ordered Ga0.5Al0.5N (P3m1, #156)
functional: r2SCAN
ΔH_f: -1.10 eV/atom

InAgSe (P4/mmm)
functional: PBE
crystallographic density D_x: 5.776 g/cm3
⟨d_NN⟩: 2.795 Å
length of lattice vector a: 3.753 Å
cell length c: 6.159 Å
avg. NN distance at the Ag site (4 neighbors): 2.653 Å

SnSiGeO6 (P2, #3)
functional: rigid-ion Morse (force field)
lowest q = 0 optical phonon frequency ν_opt (minus sign if imaginary): -37.63 1/cm

WMoS4, sheet
functional: PBE0@PBE
calculated minimum direct band gap: 2.989 eV

YSc3InN5 (Cm)
functional: PBEsol
cell volume per atom: 12.1 Å³ per atom

FeCo4Ni (P3m1, #156)
functional: SevenNet-0 (machine-learned potential)
lowest q = 0 optical phonon frequency ν_opt (minus sign if imaginary): 62.16 1/cm

Sb2SeTe2, two-dimensional crystal
functional: LDA
remark: doubtful
conduction band minimum below the vacuum level: 4.37 eV

ordered CuS0.5Se0.5 (P-6m2, #187)
functional: PBE
remark: without LO-TO splitting
highest-frequency Γ mode without LO–TO splitting: 208 1/cm